Simulation summary

Calculations on trigonal MgLaAg$_2$Ga$_2$ in No. 164 with r²SCAN+D3(BJ) yield an energy of formation of -0.40 eV per atom. Calculations on tetragonal Ag$_5$Cu$_3$ in No. 123 with HSE06 yield a volume of 15.6 Å³ per atom.